Ca2Mn4N2AsP (space group #38) was studied in mBEEF (remark: not the ground state; doubtful: it includes the strain energy of another functional's geometry), where its CaMn2NP–CaMn2NAs mixing energy (Cmcm endmembers as reference) equals -4.259 meV per atom.